Simulation summary

## Yb4Rh7Sb6 (Im-3m), In substituting for Sb, 1 in 24
r2SCAN results
substitution energy: 0.6 eV

## BeCu2Br4 (I-42m), Se dopant on a Br site (SeBr), 1 in every 20 substituted
r2SCAN+rVV10 results
remark: doubtful: it includes the strain energy of another functional's geometry
substitution energy: 1.3 eV

## InAl2As2Sb (P3m1), Se dopant on an As site (SeAs) (site 3 of 4), 1 in every 12 substituted
PBEsol results
remark: doubtful
substitution energy: 0.2 eV

## MgScPd4Ga2 (P4/mmm), Ag dopant on a Pd site (AgPd), 1 in every 16 substituted
PBEsol results
substitution energy: 1.1 eV

## stannite CZGeS, In dopant on a Ge site (InGe), 1 in every 5 substituted
PET-OMAD-S+D3(BJ) (machine-learned potential) results
substitution energy: -0.2 eV

## Ca4Sn3GeN8 (R-3m), In dopant on a Sn site (InSn), 1 in every 6 substituted
PBEsol results
remark: doubtful
substitution energy: 1.5 eV

## WMoSe2Te2 (P-3m1), vanadium dopant on a W site, 1 in every 6 substituted
MACE-MPA-0 (machine-learned potential) results
remark: doubtful: it includes the strain energy of another functional's geometry
substitution energy: -0.4 eV

## Ba2LaNbO6 (C2/m), P dopant on an O site (PO) (5-fold site), 1 in every 24 substituted
r2SCAN+D3(BJ)-ATM results
remark: doubtful: it includes the strain energy of another functional's geometry
substitution energy: 6.8 eV